Computed values

An In atom (bonded to 4 O and 1 H; to 5 O without the defect; 1.83 Å from the defect) at an O vacancy holding one H (charge +1; as H on metal; the missing O was bonded to 2 In and 2 Zn; nearest metals Zn at 1.7 Å, In at 2.3 Å, Zn at 2.4 Å, In at 2.8 Å and Zn at 4.3 Å) in low-density amorphous InGaZnO4 (5.24 g/cm³) was studied in r²SCAN (remark: not checked against measurements; a learned potential made the glass; includes a lasting rearrangement of the glass; without the cell's charged background, about 0.2 eV higher per unit of positive charge; with the core hole its sign may differ), where its initial-state In 1s core-level binding energy shift relative to the In average in the defect-free film equals 0.68 eV and its change in the atom's initial-state In 1s binding energy on introducing the defect equals -0.43 eV.